Calculated properties

crystal	space group	functional	remark	energy of mixing from CaNb2Ru3 and CaTa2Ru3 in the P4/mmm structure [meV/atom]
Ru3NbTaCa	I4/mmm, No. 139	AM05	doubtful: it includes the strain energy of another functional's geometry	1.232